DFT results

Compound; Space group; System; Method; Surface energy σ [J/m^2]
Cu3Al; I4/mmm; (112) surface; r2SCAN meta-GGA; 1.5